Computed values

## Sr2Ca6RhAu in Fm-3m, 197Au Mössbauer spectrum
r²SCAN results
electric quadrupole splitting at the gold nucleus: 0.00 mm/s